{"formula": "ordered In0.5Ga0.5Se", "sg": "I222", "case": "with the lattice vectors of InGaTe2", "xc": "PBE", "calculated smallest direct gap [eV]": 0.263}
{"formula": "Ce2O6ScY", "sg": "P3m1", "case": "sheared by +3% between the [0001] and [1-100] axes", "xc": "PBEsol", "net magnetic moment [μB/atom]": 0.20}
{"formula": "ordered GaP0.5As0.5", "sg": "R3m", "case": "with the lattice vectors of In2PAs", "xc": "PBEsol", "remark": "without LO-TO splitting", "highest zone-center phonon frequency [cm-1]": 264}
{"formula": "CHfMo2N2", "sg": "P3m1", "xc": "PET-OMAD-S (machine-learned potential)", "shear modulus (Hill average) [GPa]": 98.75, "Young's modulus (Hill average) [GPa]": 267.2, "elastic constant C11 [GPa]": 460.5, "elastic constant C12 [GPa]": 187.4, "elastic constant C13 [GPa]": 256.9, "elastic constant C33 [GPa]": 398.4}
{"formula": "Al3As2Sb", "sg": "P3m1", "xc": "HSE06@PBE", "calculated smallest direct gap [eV]": 1.359}
{"formula": "NbSSe", "case": "2D sheet", "xc": "RPBE+SOC", "density of states within about 0.2 eV of the Fermi level [states/eV per atom]": 0.926}
{"formula": "ordered Ga0.5Al0.5P0.75As0.25", "sg": "R3m", "xc": "PBE", "formation energy [eV/atom]": -0.50}
{"formula": "Cr2O7Rb2Sc2", "sg": "P-3m1", "xc": "PBE+U", "lattice constant a [Å]": 6.022, "lattice constant c [Å]": 8.787}